Crystal, Space group, Theory, Shear modulus μ [GPa], Young modulus [GPa]
BiLiO₃, #56, r2SCAN+rVV10, 58, 147
TiMo3N3, Pm-3m, r²SCAN, 167, 428
ordered Sn₀.₅Ge₀.₅Te, #6, r2SCAN+rVV10, 23, 57
WTa₁₁B₆, #8, r²SCAN, 186, 451
wurtzite-derived SnCdN₂, -, r²SCAN, 51, 135
ordered Sr₀.₂₅Ca₀.₇₅O, #221, r²SCAN, 74, 182
Ni₂SrGe₂, #139, GGA-PBEsol, 39, 101
MgSrCl₄, #88, r2SCAN+rVV10, 12, 33